Computed values

GeSi3O8 [#5], neutral Cu at an interstitial site (Cu_i), 24-atom cell by DFT (PBEsol) -> theoretical max. energy gap near E_F 1.651 eV, theoretical energy gap between occupied and unoccupied states 0.221 eV
Ag2CuAl2, (001)-oriented slab, about 9 Å thick ({110} on the underlying tetragonal axes) by DFT (PBE) -> lattice parameter along the a axis 3.860 angstrom, b-axis lattice constant 8.832 angstrom, ⟨d_NN⟩ 2.654 angstrom, thickness t measured between outermost atomic centres 7.775 angstrom
(0 1 0)-oriented ZrTiGe2 surface [#38], 7.7 Å film by DFT (PBE) -> ⟨d_NN⟩ 2.698 angstrom, separation of the film's two opposite outermost atomic planes 6.134 angstrom, shortest interatomic contact 2.645 angstrom
Li2AgIn2 [#160], neutral Li vacancy (V_Li) (8-fold site), 35-atom cell, from the pure elements by PET-OMAD-S (machine-learned potential) -> ΔE_f 0.57 eV
(0 1 0)-oriented In2AlP3 surface [#9], 10.5 Å film by r²SCAN+D3(BJ) -> electron affinity (EA) 3.68 eV
calcite-type gallium orthoborate [#167], neutral B vacancy (V_B), 40-atom cell by DFT (LDA) -> total magnetic moment per cell 3 Bohr magnetons, largest local magnetic moment (spin contribution) 0.838 Bohr magnetons
MgCd2Zn3O6, (10-10)-oriented slab, about 10 Å thick ({11-20} on the underlying hexagonal axes), with Hg for the outermost Cd by HSE06@PBE -> theoretical lowest direct band-gap energy E_dir 2.598 eV
Hf2TaNb2C5 [#12] by DFT (r2SCAN) -> formation energy -0.92 eV/atom
beta-Si3N4 [P63/m], (0001) surface, 7.3 Å film by DFT (LDA) -> theoretical lowest direct band-gap energy E_dir 1.887 eV [experimental value: bulk Si3N4 (γ, spinel, Fd-3m): band gap = 5.05 eV]
defect chalcopyrite CdGa2Te4 [I-4], neutral Cd vacancy, 35-atom cell by DFT (PBEsol) (remark: doubtful) -> total magnetic moment per cell 0.226 Bohr magnetons, largest local magnetic moment (spin contribution) 0.044 Bohr magnetons
Fe2NiO3, (001)-oriented slab, about 13 Å thick by DFT (PBEsol) -> vacuum work function 3.98 eV
GaIn2NAs2 [I-4m2], (100) surface, 8.0 Å film by DFT (PBE) -> vacuum work function 4.57 eV